Task: estimate the r2SCAN+rVV10 result for tetragonal Sr2ZnO2I2 (I4/mmm).
Answer: D_calc 5.37 g/cc, ΔE vs. competing phases 18 meV/atom and E_coh 4.22 eV atom⁻¹

Q: What does r2SCAN give for (H3O)BeAsO4 (P1)?
A: The D_calc is 2.92 g/cc, the ΔE vs. competing phases is 41 meV/atom and the E_coh is 4.28 eV atom⁻¹.

Q: What does r2SCAN give for hexagonal LiTaN2 (P6_3/mmc) (no spin)?
A: The D_calc is 8.67 g/cc, the E_coh is 5.69 eV atom⁻¹ and the DOS at the Fermi level is 0.25 per eV per atom.

Q: What does r2SCAN give for tetragonal Mn2ZnP2 (P-4m2)?
A: The D_calc is 4.37 g/cc, the ΔE vs. competing phases is 16 meV/atom and the E_coh is 3.39 eV atom⁻¹.

Task: estimate the optB86b-vdW result for vacancy-ordered double perovskite Cs2PdBr6.
Answer: D_calc 4.79 g/cc and ΔE vs. competing phases -52 meV/atom

Task: estimate the r2SCAN result for orthorhombic LiAl3P2S2 (Pmc2_1).
Answer: D_calc 2.19 g/cc, ΔE vs. competing phases 13 meV/atom and E_coh 4.23 eV atom⁻¹

Task: estimate the r2SCAN+U result for TlYCo2O6 (Pmc21).
Answer: D_calc 8.18 g/cc

Task: estimate the r2SCAN result for rhombohedral Li4Mo3O8 (R3m).
Answer: D_calc 5.26 g/cc, ΔE vs. competing phases -14 meV/atom and E_coh 5.28 eV atom⁻¹

Q: What does r2SCAN+rVV10 give for Hf2(CN2)N2 (Immm)?
A: The D_calc is 6.90 g/cc, the ΔE vs. competing phases is -18 meV/atom and the E_coh is 7.08 eV atom⁻¹.

Q: What does r2SCAN+U give for monoclinic MnTiO4 (P2_1/m)?
A: The D_calc is 4.30 g/cc and the ΔE vs. competing phases is 38 meV/atom.

Q: What does PBE give for hexagonal Cs7PTe2 (P6_3/mmc)?
A: The D_calc is 3.62 g/cc, the ΔE vs. competing phases is 41 meV/atom and the E_coh is 2.00 eV atom⁻¹.

Task: estimate the r2SCAN result for hexagonal Hf2Mn3Fe (P6_3/mmc).
Answer: D_calc 10.43 g/cc, ΔE vs. competing phases 69 meV/atom, E_coh 4.65 eV atom⁻¹ and DOS at the Fermi level 0.69 per eV per atom

Task: estimate the r2SCAN+U result for CsFeTiO4 (C2).
Answer: D_calc 3.72 g/cc and ΔE vs. competing phases 10 meV/atom

Q: What does PBE give for orthorhombic Pd3Sn2 (Pnma)?
A: The D_calc is 9.83 g/cc, the ΔE vs. competing phases is 12 meV/atom, the E_coh is 4.01 eV atom⁻¹ and the DOS at the Fermi level is 0.51 per eV per atom.
In the lab, Pd3Sn2 (stannopalladinite) shows a density of 10.2 g/cm³.

Task: estimate the r2SCAN result for orthorhombic NaNb2O4 (Pmm2).
Answer: D_calc 5.08 g/cc, E_coh 6.17 eV atom⁻¹ and DOS at the Fermi level 0.26 per eV per atom

Q: What does r2SCAN+rVV10 give for tetragonal TlCdIBr2 (I4/mcm)?
A: The D_calc is 6.12 g/cc, the ΔE vs. competing phases is 54 meV/atom and the E_coh is 2.50 eV atom⁻¹.